gaseous GeEtCl3 | PBE0-D3(BJ) | central-atom-to-ligand Ge-C distance 1.931 Å | central-atom-to-ligand Ge-Cl distance 2.137 Å | intrinsic atomic orbital charge on the central Ge 1.03 e | QTAIM atomic charge q(Ge) at the central atom 1.84 e
gaseous GeEt⁺, singlet, cation of: ethylgermanium | ωB97X-D3(BJ) | germanium–carbon distance (centre to ligand) 1.912 Å
gaseous Ge(vinyl)Cl3 | PBE0-D3(BJ) | central-atom-to-ligand Ge-C distance 1.911 Å | central-atom-to-ligand Ge-Cl distance 2.132 Å | intrinsic atomic orbital charge on the central Ge 1.04 e | QTAIM atomic charge q(Ge) at the central atom 1.88 e
gaseous GeMe3(NHtBu)⁺, doublet, cation of: (tert-butylamino)trimethylgermane | ωB97X-D3(BJ) | germanium–carbon distance (centre to ligand) 1.933 Å | Ge–N distance 1.986 Å | smallest ∠(C–Ge–C) 114 ° | maximum C-Ge-C angle 116 ° | smallest C–Ge–N bond angle 100 ° | max. bond angle C-Ge-N 106 °
gaseous GeMe(NH2)2⁺, singlet, cation of: diamido(methyl)germanium | ωB97X-D3(BJ) | Ge–C distance 1.905 Å | germanium–nitrogen distance (centre to ligand) 1.746 Å | angle subtended at Ge by C and N 122 ° | angle N-Ge-N 116 °
gaseous GeMe2⁺, doublet, cation of: dimethylgermanium | ωB97X-D3(BJ) | germanium–carbon distance (centre to ligand) 1.932 Å | angle C-Ge-C 119 °
gaseous GeMe2Cl2, name: dichlorodimethylgermane | ωB97X-D3(BJ) | germanium–carbon distance (centre to ligand) 1.930 Å | germanium–chlorine distance (centre to ligand) 2.151 Å | angle C-Ge-C 118 ° | angle subtended at Ge by C and Cl 108 ° | angle Cl-Ge-Cl 106 °